Calculated properties

ωB97M-V//ωB97X-D3(BJ) gives gaseous AlF2(py) (name: difluoro(pyridine)aluminium) (remark: not checked against measurements; a ground state's spin is unsure; spin-contaminated) an AEA of 1.02 eV. ωB97M-V//ωB97X-D3(BJ) gives gaseous WF4(OEt) (name: ethoxotetrafluorotungsten) (remark: not checked against measurements) an AEA of 1.78 eV. ωB97M-V//ωB97X-D3(BJ) gives gaseous FeI(CO)4 (name: tetracarbonyliodoiron) (remark: not checked against measurements; the double hybrid and the other functionals disagree) an AEA of 2.40 eV. B2GP-PLYP-D3(BJ)//ωB97X-D3(BJ) gives gaseous Sn(acac) (name: (acetylacetonato)tin) (remark: not checked against measurements; a ground state's spin is unsure) an AEA of 0.37 eV and an anion vertical detachment energy of 0.72 eV.